DFT results

1. In₃Ga₃N₅As [P3m1, No. 156]: DFT-PBEsol E_f -0.12 eV/atom
2. C6H23N3NiO7Se [P-1]: rVV10+U calculated E_gap 2.71 eV